MgAgCs2F6 (P4/mmm); r2SCAN meta-GGA; largest spin moment within a sphere 0.30 μB
FeNiS4 (P21/c); r2SCAN meta-GGA; largest spin moment within a sphere 1.23 μB; mean spin splitting in the top 1 eV of filled states 0.056 eV; mean spin splitting in the bottom 1 eV of empty states 0.047 eV; best other order less best altermagnet 33 meV per magnetic atom